Calculated properties

compound & method & remark & formation energy of a Mo vacancy, E$_{f}$^vac [eV] & Mo self-interstitial formation energy [eV] \\
\hline
Mo self-diffusion along the Σ7 (321)[-111] symmetric tilt grain boundary in bcc Mo & r²SCAN & this method missed its lab check & 1.64 & 1.72 \\